[Stillinger-Weber (force field)] rhombohedral ordered ZnS0.5Se0.5 [R3m, rhombohedral]: energy relative to the P3m1 structure = -0.01 meV/atom
[LDA (VWN)] tetragonal ordered CdSe0.5Te0.5 [P-4m2, tetragonal] (remark: doubtful: it includes the strain energy of another functional's geometry): energy relative to the P3m1 structure = -6.02 meV/atom
[DFT (PBEsol)] 4H-SiC [P63mc, hexagonal]: energy relative to the P3m1 structure = -0.49 meV/atom
[DFT (PBE)] zinc-blende ZnS [F-43m]: energy relative to the P3m1 structure = -0.89 meV/atom
[PET-OMat-S (machine-learned potential)] hexagonal ordered Hg0.5Mg0.5Se [P63mc, hexagonal]: energy relative to the P3m1 structure = 5.99 meV/atom
[revPBE+D3] trigonal ZnSnS3 [P3m1, trigonal], initial space group Cm: energy relative to the P3m1 structure = 0.00 meV/atom
[DFT (r2SCAN)] CuPt-ordered In0.5Ga0.5Sb [R3m, rhombohedral]: energy relative to the P3m1 structure = -11.17 meV/atom
[DFT (LDA)] tetragonal ordered Mg0.75Zn0.25O [P4/mmm, tetragonal]: energy relative to the P3m1 structure = -93.97 meV/atom
[AM05] delafossite CuAlO2 [R-3m, rhombohedral]: energy relative to the P3m1 structure = -470.1 meV/atom
[DFT (PBEsol)] perovskite YScO3 (remark: doubtful: it includes the strain energy of another functional's geometry): energy relative to the P3m1 structure = -87.81 meV/atom
[PW91] rhombohedral Y3ScO6 [R-3, rhombohedral] (remark: doubtful: it includes the strain energy of another functional's geometry): energy relative to the P3m1 structure = -114.1 meV/atom
[PET-MAD-S 1.6 (machine-learned potential)] tetragonal ordered In0.5Ga0.5Se [P4/ncc, tetragonal] (remark: doubtful: it includes the strain energy of another functional's geometry): energy relative to the P3m1 structure = 55.07 meV/atom